{"compound": "Ru₅Rh₂Al₇", "space_group": "No. 10", "system": "substitutional Fe impurity at the Rh site (FeRh), sublattice concentration 1/4", "method": "MACE-MPA-0 (machine-learned potential)", "substitution energy [eV]": 1.66}
{"compound": "Cu₂CdGeSe₃Te", "space_group": "No. 8", "system": "substitutional S impurity at the Te site (STe), sublattice concentration 1/4", "method": "DFT-HSE06", "remark": "doubtful: it includes the strain energy of another functional's geometry", "substitution energy [eV]": -0.42}
{"compound": "Sc₂SiS", "space_group": "No. 63", "system": "substitutional As impurity at the Si site (AsSi), sublattice concentration 1/8", "method": "DFT-HSE06", "remark": "doubtful: it includes the strain energy of another functional's geometry", "substitution energy [eV]": -0.38}
{"compound": "CuHg₂BS₄", "space_group": "No. 82", "system": "substitutional Zn impurity at the Hg site (ZnHg) (site 1 of 2), sublattice concentration 1/8", "method": "PET-MAD-S 1.6+D3(BJ) (machine-learned potential)", "substitution energy [eV]": -1.51}
{"compound": "chalcopyrite CuAlS₂", "space_group": "No. 122", "system": "substitutional Ti impurity at the Cu site (TiCu), sublattice concentration 1/8", "method": "DFT-PBEsol", "substitution energy [eV]": 1.20}
{"compound": "Cu₂CdSiS₂Se₂", "space_group": "No. 5", "system": "substitutional Bi impurity at the Cd site (BiCd), sublattice concentration 1/4", "method": "DFT-r2SCAN", "substitution energy [eV]": 2.35}
{"compound": "In₆AsSb₅", "space_group": "No. 2", "system": "substitutional Si impurity at the Sb site (SiSb) (site 3 of 3), sublattice concentration 1/10", "method": "SevenNet-l3i5 (machine-learned potential)", "substitution energy [eV]": 0.83}
{"compound": "CaMg₂Au₂", "space_group": "No. 139", "system": "substitutional Sr impurity at the Ca site (SrCa), sublattice concentration 1/5", "method": "DFT-r2SCAN", "substitution energy [eV]": -0.06}
{"compound": "NbW3Si8", "space_group": "P4/mmm", "system": "As substituting for Si (site 4 of 4), 1 in 32", "method": "PET-OMAD-S (machine-learned potential)", "substitution energy [eV]": 0.35}
{"compound": "Tl₂Hg₃Se₄", "space_group": "No. 15", "system": "substitutional In impurity at the Tl site (InTl), sublattice concentration 1/8", "method": "DFT (LDA)", "remark": "doubtful: it includes the strain energy of another functional's geometry", "substitution energy [eV]": 0.14}
{"compound": "SrCu₂O₃", "space_group": "No. 65", "system": "substitutional F impurity at the O site (FO) (3-fold site), sublattice concentration 1/18", "method": "DFT-r2SCAN", "substitution energy [eV]": -1.11}
{"compound": "Cd7S2Se3Te2", "space_group": "Cm", "system": "Bi substituting for Te (site 1 of 2), 1 in 6", "method": "PET-MAD-S 1.6 (machine-learned potential)", "substitution energy [eV]": 1.89}
{"compound": "D019 WIr3", "space_group": "P63/mmc", "system": "Co substituting for W, 1 in 6", "method": "DFT-PBEsol", "substitution energy [eV]": 1.58}
{"compound": "Ca₃GeS₄", "space_group": "No. 25", "system": "substitutional P impurity at the S site (PS) (next to 2 Ca and 4 Ge), sublattice concentration 1/16", "method": "DFT-r2SCAN", "substitution energy [eV]": 1.80}
{"compound": "Cd₂GeAs₄", "space_group": "No. 62", "system": "substitutional Ag impurity at the Cd site (AgCd), sublattice concentration 1/8", "method": "DFT-r2SCAN", "substitution energy [eV]": 0.77}
{"compound": "Au₄GeSb₃", "space_group": "No. 221", "system": "substitutional In impurity at the Au site (InAu) (next to 6 Sb), sublattice concentration 1/16", "method": "AM05", "remark": "doubtful: it includes the strain energy of another functional's geometry", "substitution energy [eV]": 0.17}
{"compound": "ordered In₀.₂₅Ga₀.₇₅Te₀.₇₅Se₀.₂₅", "space_group": "No. 156", "system": "substitutional Ge impurity at the Ga site (GeGa) (site 1 of 3), sublattice concentration 1/12", "method": "SevenNet-0+D3(BJ) (machine-learned potential)", "substitution energy [eV]": 0.51}
{"compound": "MgB₇", "space_group": "No. 74", "system": "substitutional Sc impurity at the Mg site (ScMg) (12-fold site), sublattice concentration 1/4", "method": "DFT-HSE06", "remark": "doubtful: it includes the strain energy of another functional's geometry", "substitution energy [eV]": -0.56}
{"compound": "Ga₅P₃Se₃", "space_group": "No. 6", "system": "substitutional Te impurity at the Se site (TeSe) (2-fold site), sublattice concentration 1/9", "method": "DFT-PBEsol", "substitution energy [eV]": 0.64}
{"compound": "Rh₇Sn", "space_group": "No. 225", "system": "substitutional In impurity at the Sn site (InSn), sublattice concentration 1/4", "method": "r2SCAN+SOC", "remark": "doubtful", "substitution energy [eV]": 0.20}
{"compound": "CsNbCl₆", "space_group": "No. 166", "system": "substitutional Sn impurity at the Nb site (SnNb), sublattice concentration 1/4", "method": "DFT-PBEsol", "substitution energy [eV]": 3.76}
{"compound": "Sr₄OCl₆", "space_group": "No. 186", "system": "substitutional K impurity at the Sr site (KSr) (10-fold site), sublattice concentration 1/16", "method": "PET-OMat-S (machine-learned potential)", "substitution energy [eV]": 2.31}
{"compound": "Ga₄Al₂P₃Sb₃", "space_group": "No. 156", "system": "substitutional Zn impurity at the Ga site (ZnGa) (site 4 of 4), sublattice concentration 1/12", "method": "DFT-PBEsol", "remark": "doubtful", "substitution energy [eV]": 0.05}
{"compound": "Ag₅Cu₄", "space_group": "No. 12", "system": "substitutional Mg impurity at the Ag site (MgAg) (site 2 of 3), sublattice concentration 1/20", "method": "PET-OMat-S (machine-learned potential)", "substitution energy [eV]": -0.66}
{"compound": "delafossite AgInO₂", "system": "substitutional Cd impurity at the In site (CdIn), sublattice concentration 1/7", "method": "r2SCAN+D4", "substitution energy [eV]": 2.60}
{"compound": "Ti₃Zn₃N", "space_group": "No. 227", "system": "substitutional Hf impurity at the Ti site (HfTi), sublattice concentration 1/12", "method": "GAM", "remark": "doubtful: it includes the strain energy of another functional's geometry", "substitution energy [eV]": 0.00}
{"compound": "LaNiO₆At", "space_group": "No. 149", "system": "substitutional Ba impurity at the La site (BaLa), sublattice concentration 1/6", "method": "DFT-HSE06", "remark": "doubtful: it includes the strain energy of another functional's geometry", "substitution energy [eV]": 3.30}
{"compound": "C15 TaCo₂", "system": "substitutional Mo impurity at the Co site (MoCo), sublattice concentration 1/16", "method": "DFT-PBEsol", "substitution energy [eV]": 0.70}
{"compound": "TaRuPd₂", "space_group": "No. 123", "system": "substitutional Nb impurity at the Ta site (NbTa), sublattice concentration 1/8", "method": "DFT-HSE06", "remark": "doubtful: it includes the strain energy of another functional's geometry", "substitution energy [eV]": 0.31}
{"compound": "TaZn₃", "space_group": "No. 123", "system": "substitutional Ga impurity at the Zn site (GaZn) (next to 4 Ta and 8 Zn), sublattice concentration 1/24", "method": "DFT-r2SCAN", "substitution energy [eV]": 0.27}
{"compound": "LiAgAl₂Se₄", "space_group": "No. 121", "system": "substitutional Hg impurity at the Ag site (HgAg), sublattice concentration 1/5", "method": "vdW-DF2", "substitution energy [eV]": 1.48}
{"compound": "Zr₅InPb₃", "space_group": "No. 193", "system": "substitutional Mo impurity at the Zr site (MoZr) (7-fold site), sublattice concentration 1/20", "method": "r2SCAN+SOC", "remark": "doubtful: it includes the strain energy of another functional's geometry", "substitution energy [eV]": 2.10}